Calculated properties

Mg2HgSSe2 (No. 119)
functional: PET-OMat-S (machine-learned potential)
heat of formation: -0.9 eV per atom

Ti2VCN2 (No. 139)
functional: DFT (r2SCAN)
remark: without LO-TO splitting
highest Γ-point phonon frequency: 697 1/cm

AlSb (F-43m), -1.5% biaxial strain in the (110) plane
functional: DFT-PBEsol
longitudinal wave speed cL in a polycrystal: 4.749 km s⁻¹
S-wave velocity of the polycrystalline material: 2.602 km s⁻¹
Debye temperature derived from elastic moduli: 282.5 K
expt.: unstrained AlSb (F-43m): longitudinal speed of sound = 4.85 km/s (298 K), transverse speed of sound = 2.84 km/s; unstrained AlSb (zincblende, F-43m): Debye temperature = 292 K (300 K)

RuIr (No. 187), at the lattice parameters of LiIr
functional: DFT (LDA)
density of states within about 0.2 eV of the Fermi energy: 0.846 states/eV per atom

Na4IF3 (No. 221)
functional: DFT (r2SCAN)
harmonic average of the effective mass of holes over crystal directions: 1.462 m₀

AlIn2P2As (No. 119)
functional: PET-OMAD-S (machine-learned potential)
bulk modulus B: 66 GPa

MgSO4 (No. 82)
functional: DFT-PBEsol
ρ_calc: 1.922 g/cm^3
average nearest-neighbor distance: 1.553 Å
lattice parameter a: 5.221 Å
length of lattice vector c: 7.630 Å
mean bond length between the Mg site and its 4 nearest neighbours: 1.933 Å
expt.: MgSO4 (orthorhombic): density = 2.908 g/cm³ (calculated from unit cell, X-ray)

InP, -3% strain applied along the [001] axis
functional: DFT-PBEsol
bulk modulus B: 69 GPa
expt.: unstrained InP (zincblende, F-43m): bulk modulus = 72 GPa